{"formula": "solid Hf(C11H19NSi)Cl2 (C11H19NSi has SMILES CC(C)(C)[N-][Si](C)(C)c1ccc[cH-]1)", "case": "molecular crystal (hypothetical), prototype: Ti analogue, space group: P-1, f.u. per primitive cell: 2, disorder: approximated by an ordered model", "xc": "rev-vdW-DF2", "mean Hf-Cl bond length [Å]": 2.383, "mean Hf-N bond length [Å]": 2.039, "mean Hf-C bond length [Å]": 2.468, "shortest intermolecular Cl-H contact [Å]": 2.72, "shortest intermolecular C-C contact [Å]": 3.33, "shortest intermolecular H-H contact [Å]": 2.22}